Calculated properties

GaHg3Sr4 [Pmm2] was studied in DFT (r2SCAN), where its E_form equals -0.52 eV/atom. PtK2C6N6 [P-31m] was studied in sX-LDA, where its calculated band gap equals 6.85 eV.